Computed values

When TiBi₄ (No. 124) is calculated with PET-OMat-S (machine-learned potential) (remark: doubtful: it relaxed to a cell whose proportions differ from the given one's by over 8%), the elastic stiffness constant C44 is 12.25 GPa, the VRH Poisson's ratio is 0.329, the longitudinal wave speed cL in a polycrystal is 2.231 km s⁻¹, the isotropic aggregate VS is 1.125 km s⁻¹ and the θD from the mean sound velocity is 119.8 K.
We ran PET-OMat-S (machine-learned potential) on ZrAu₂Al (No. 194) and found that its elastic stiffness constant C44 is 49.78 GPa, its VRH Poisson's ratio is 0.351, its longitudinal wave speed cL in a polycrystal is 4.111 km s⁻¹, its isotropic aggregate VS is 1.969 km s⁻¹ and its θD from the mean sound velocity is 248.0 K.
When double perovskite Sr₂IrCuO₆ is calculated with SevenNet-0 (machine-learned potential) (remark: not the ground state; doubtful: it relaxed to a cell whose proportions differ from the given one's by over 8%), the elastic stiffness constant C44 is 35.95 GPa, the VRH Poisson's ratio is 0.337, the longitudinal wave speed cL in a polycrystal is 4.696 km s⁻¹, the isotropic aggregate VS is 2.327 km s⁻¹ and the θD from the mean sound velocity is 333.9 K.
When NiAu₄Cu₅ (No. 123) is calculated with PET-OMat-S (machine-learned potential), the elastic stiffness constant C44 is 65.77 GPa, the VRH Poisson's ratio is 0.400, the longitudinal wave speed cL in a polycrystal is 3.694 km s⁻¹, the isotropic aggregate VS is 1.508 km s⁻¹ and the θD from the mean sound velocity is 210.2 K.
We ran MACE-MPA-0 (machine-learned potential) on Ag₃Sn (No. 194) and found that its elastic stiffness constant C44 is 17.90 GPa, its VRH Poisson's ratio is 0.367, its longitudinal wave speed cL in a polycrystal is 3.012 km s⁻¹, its isotropic aggregate VS is 1.380 km s⁻¹ and its θD from the mean sound velocity is 172.0 K.
When HfTiB4 (I-4m2) is calculated with SevenNet-0+D3(BJ) (machine-learned potential), the elastic stiffness constant C44 is 127.4 GPa, the VRH Poisson's ratio is 0.282, the longitudinal wave speed cL in a polycrystal is 7.383 km s⁻¹, the isotropic aggregate VS is 4.068 km s⁻¹ and the θD from the mean sound velocity is 650.1 K.
When Na₃SbO₄ (No. 91) is calculated with SevenNet-0 (machine-learned potential), the elastic stiffness constant C44 is 53.47 GPa, the maximum zone-centre vibrational frequency of the computational cell is 634.8 cm-1, the VRH Poisson's ratio is 0.243, the longitudinal wave speed cL in a polycrystal is 5.385 km s⁻¹, the isotropic aggregate VS is 3.138 km s⁻¹ and the θD from the mean sound velocity is 443.6 K.
We ran PET-OMat-S (machine-learned potential) on Cu₃SbTe₄ (No. 121) and found that its elastic stiffness constant C44 is 18.89 GPa, its VRH Poisson's ratio is 0.369, its longitudinal wave speed cL in a polycrystal is 3.400 km s⁻¹, its isotropic aggregate VS is 1.547 km s⁻¹ and its θD from the mean sound velocity is 169.9 K.
We ran SevenNet-0 (machine-learned potential) on NiSnSb₂ (No. 156) (remark: doubtful: it relaxed to a cell whose proportions differ from the given one's by over 8%) and found that its elastic stiffness constant C44 is 2.76 GPa, its VRH Poisson's ratio is 0.445, its longitudinal wave speed cL in a polycrystal is 3.082 km s⁻¹, its isotropic aggregate VS is 0.975 km s⁻¹ and its θD from the mean sound velocity is 107.9 K.
We ran PET-OMat-S+D3(BJ) (machine-learned potential) on RhPCl₂ (No. 156) and found that its elastic stiffness constant C44 is 2.89 GPa and its VRH Poisson's ratio is 0.333.
We ran MACE-MPA-0 (machine-learned potential) on AcCuTeO₆ (No. 149) and found that its elastic stiffness constant C44 is 46.09 GPa, its VRH Poisson's ratio is 0.340, its longitudinal wave speed cL in a polycrystal is 4.979 km s⁻¹, its isotropic aggregate VS is 2.451 km s⁻¹ and its θD from the mean sound velocity is 337.8 K.
When SrCuO6I (P312) is calculated with SevenNet-l3i5 (machine-learned potential), the elastic stiffness constant C44 is 33.35 GPa, the VRH Poisson's ratio is 0.308, the longitudinal wave speed cL in a polycrystal is 5.163 km s⁻¹, the isotropic aggregate VS is 2.721 km s⁻¹ and the θD from the mean sound velocity is 374.3 K.
When La₃Co₂Si₂N₃ (No. 139) is calculated with PET-OMat-S (machine-learned potential), the elastic stiffness constant C44 is 76.29 GPa, the VRH Poisson's ratio is 0.267, the longitudinal wave speed cL in a polycrystal is 5.982 km s⁻¹, the isotropic aggregate VS is 3.371 km s⁻¹ and the θD from the mean sound velocity is 443.5 K.
We ran SevenNet-l3i5 (machine-learned potential) on CdZn2S2Te (P3m1) and found that its elastic stiffness constant C44 is 16.37 GPa, its VRH Poisson's ratio is 0.350, its longitudinal wave speed cL in a polycrystal is 3.978 km s⁻¹, its isotropic aggregate VS is 1.911 km s⁻¹ and its θD from the mean sound velocity is 217.6 K.
We ran SevenNet-l3i5 (machine-learned potential) on Hf₄C₂AsS (No. 187) and found that its elastic stiffness constant C44 is 92.96 GPa, its VRH Poisson's ratio is 0.296, its longitudinal wave speed cL in a polycrystal is 4.902 km s⁻¹, its isotropic aggregate VS is 2.638 km s⁻¹ and its θD from the mean sound velocity is 351.8 K.
When Ni₃AgAl₄ (No. 123) is calculated with SevenNet-l3i5 (machine-learned potential), the elastic stiffness constant C44 is 21.45 GPa, the VRH Poisson's ratio is 0.406, the longitudinal wave speed cL in a polycrystal is 5.458 km s⁻¹, the isotropic aggregate VS is 2.168 km s⁻¹ and the θD from the mean sound velocity is 308.9 K.
We ran PET-OMat-S (machine-learned potential) on Ru7Rh5 (P-6m2) and found that its elastic stiffness constant C44 is 100.9 GPa and its VRH Poisson's ratio is 0.290.
We ran PET-MAD-S 1.6 (machine-learned potential) on LiRaAgAs₂ (No. 119) and found that its elastic stiffness constant C44 is 33.85 GPa, its VRH Poisson's ratio is 0.258, its longitudinal wave speed cL in a polycrystal is 3.631 km s⁻¹, its isotropic aggregate VS is 2.072 km s⁻¹ and its θD from the mean sound velocity is 237.9 K.
When Mg₃La₃Ir₂Au (No. 189) is calculated with PET-OMAD-S (machine-learned potential), the elastic stiffness constant C44 is 30.74 GPa, the VRH Poisson's ratio is 0.338, the longitudinal wave speed cL in a polycrystal is 3.549 km s⁻¹, the isotropic aggregate VS is 1.758 km s⁻¹ and the θD from the mean sound velocity is 208.0 K.
We ran PET-MAD-S 1.6 (machine-learned potential) on MgGa₆Al (No. 123) and found that its elastic stiffness constant C44 is 9.24 GPa and its VRH Poisson's ratio is 0.417.
We ran PET-OMat-S (machine-learned potential) on V₄Al₅ (No. 139) and found that its elastic stiffness constant C44 is 60.82 GPa, its VRH Poisson's ratio is 0.312, its longitudinal wave speed cL in a polycrystal is 6.865 km s⁻¹, its isotropic aggregate VS is 3.587 km s⁻¹ and its θD from the mean sound velocity is 490.4 K.
We ran PET-OMAD-S (machine-learned potential) on Pb₆Se₅Te (No. 164) and found that its elastic stiffness constant C44 is 40.95 GPa, its VRH Poisson's ratio is 0.297, its longitudinal wave speed cL in a polycrystal is 3.000 km s⁻¹, its isotropic aggregate VS is 1.611 km s⁻¹ and its θD from the mean sound velocity is 173.9 K.
When Ti₃Pd₂PtIn₃ (No. 189) is calculated with MACE-MPA-0 (machine-learned potential), the elastic stiffness constant C44 is 38.48 GPa, the maximum zone-centre vibrational frequency of the computational cell is 207.2 cm-1, the VRH Poisson's ratio is 0.362, the longitudinal wave speed cL in a polycrystal is 4.209 km s⁻¹, the isotropic aggregate VS is 1.958 km s⁻¹ and the θD from the mean sound velocity is 251.0 K.
We ran PET-OMat-S (machine-learned potential) on Ru₂IrCo₂ (No. 160) and found that its elastic stiffness constant C44 is 131.8 GPa and its VRH Poisson's ratio is 0.235.
We ran PET-MAD-S 1.6 (machine-learned potential) on RuPdSi₄ (No. 166) and found that its elastic stiffness constant C44 is 10.41 GPa and its VRH Poisson's ratio is 0.451.
When FeIr₄Zn (No. 123) is calculated with MACE-MPA-0 (machine-learned potential) (remark: not the ground state), the elastic stiffness constant C44 is 108.5 GPa, the VRH Poisson's ratio is 0.295, the longitudinal wave speed cL in a polycrystal is 4.745 km s⁻¹, the isotropic aggregate VS is 2.557 km s⁻¹ and the θD from the mean sound velocity is 352.0 K.
We ran PET-OMat-S+D3(BJ) (machine-learned potential) on AuCuIn2Te4 (I-4) and found that its elastic stiffness constant C44 is 20.79 GPa and its VRH Poisson's ratio is 0.364.
When LaFeCoB2 (I-4m2) is calculated with r²SCAN, the elastic stiffness constant C44 is 47.66 GPa, the VRH Poisson's ratio is 0.269, the longitudinal wave speed cL in a polycrystal is 5.950 km s⁻¹, the isotropic aggregate VS is 3.344 km s⁻¹ and the θD from the mean sound velocity is 466.5 K.
We ran PET-OMat-S (machine-learned potential) on CoPtNiSi₃ (No. 160) and found that its elastic stiffness constant C44 is 47.04 GPa, its VRH Poisson's ratio is 0.444, its longitudinal wave speed cL in a polycrystal is 4.651 km s⁻¹, its isotropic aggregate VS is 1.476 km s⁻¹ and its θD from the mean sound velocity is 208.1 K.
We ran PET-OMat-S (machine-learned potential) on Hf₂VGe₂ (No. 127) and found that its elastic stiffness constant C44 is 111.4 GPa, its maximum zone-centre vibrational frequency of the computational cell is 273.4 cm-1, its VRH Poisson's ratio is 0.253, its longitudinal wave speed cL in a polycrystal is 4.968 km s⁻¹, its isotropic aggregate VS is 2.857 km s⁻¹ and its θD from the mean sound velocity is 364.3 K.
We ran MACE-MPA-0 (machine-learned potential) on Rh₂CoAl (No. 156) and found that its elastic stiffness constant C44 is 66.21 GPa, its VRH Poisson's ratio is 0.302, its longitudinal wave speed cL in a polycrystal is 5.677 km s⁻¹, its isotropic aggregate VS is 3.024 km s⁻¹ and its θD from the mean sound velocity is 423.1 K.
When YZrPSe (No. 160) is calculated with PET-OMat-S (machine-learned potential), the elastic stiffness constant C44 is 69.35 GPa, the VRH Poisson's ratio is 0.257, the longitudinal wave speed cL in a polycrystal is 5.428 km s⁻¹, the isotropic aggregate VS is 3.105 km s⁻¹ and the θD from the mean sound velocity is 369.4 K.